r²SCAN+U predicts that YCu2O4 (C2/c) has a max. AM spin splitting of 0.15 eV, an avg. altermagnetic splitting ΔE_avg of 0.034 eV and an E(lowest non-altermagnetic order) − E(lowest altermagnetic order) of 1.5 meV per magnetic atom.
r2SCAN predicts that In2O8RuV (P2/c, #13) has a bulk modulus B0 of 189 GPa.
r²SCAN+rVV10 gives O5SnZr2 (P-1, #2) a magnetic moment per atom of 0.00 μB per atom.
r2SCAN predicts that MnNiSc6 (P21/m, #11) has a maximum local magnetic moment of 3.50 Bohr magnetons, a saturation magnetisation μ_0M_s of 0.01 T, an abs((N_↑ − N_↓)/(N_↑ + N_↓)) at EF of 14 % and a lowest energy among non-FM spin configurations, referenced to FM of 5 meV per magnetic atom.
r2SCAN predicts that Au2InSi3Sn2 (P63/mmc, #194) has a magnetic moment per atom of 0.00 μB per atom.
G0W0 with spin-orbit coupling predicts that LiBiO3 (Pccn) has a calculated Eg of 1.81 eV. Measurements on it find an optical gap of 1.8 eV (diffuse reflectance).
r2SCAN predicts that the (100) surface of BaSO4 (F-43m) has an E_vac − E_VBM of 6.81 eV.
r2SCAN gives La2MoO6 (P-3, #147) a proportion of the positive part of the thermal expansion coefficient α at 300 K cancelled by phonons with Grüneisen parameter γ < 0, from the r2SCAN functional of 0.00 %.
r²SCAN+rVV10 predicts that K7P3 (P63/mmc, #194) has a magnetic moment per atom of 0.00 μB per atom.
r2SCAN predicts that La3AgO5 (Pnma) has a volume of 16.8 Å^3/atom.
r2SCAN predicts that Au2O6RuSc (Pmma, #51) has a volume of 12.6 Å^3/atom.
r²SCANh predicts that Ba3Bi2Lu2O11 (R-3m, #166) has a calculated smallest valence-to-conduction band separation at the same k-point of 2.38 eV, a ρ of 6.64 g/cm^3 and a formation energy ΔEcp relative to the most competing phases of 323 meV per atom.
r²SCAN+U gives NbO5Ti2 (P-1, #2) an enthalpy of formation of -3.00 eV per atom.
HSE06 gives LiInSe2 (R-3m) a calculated Eg of 1.61 eV. Experimentally, LiInSe2 (Pna21) has a band gap of 2.83 eV (298 K).
r2SCAN predicts that perovskite SrIrO3 (Pnma) has a magnetic moment per atom of 0.20 μB per atom.
r²SCAN+rVV10 gives B3 magnesium telluride a ρ of 3.78 g/cm^3, a formation energy ΔEcp relative to the most competing phases of -492 meV per atom and a cohesive energy Ec of 3.19 eV per atom. In the lab, MgTe (phase not stated) shows a cohesive energy of 571 kJ/mol (heats of formation). In the lab, MgTe (wurtzite, P63mc) shows a density of 3.86 g/cm³ (calculated (X-ray) density).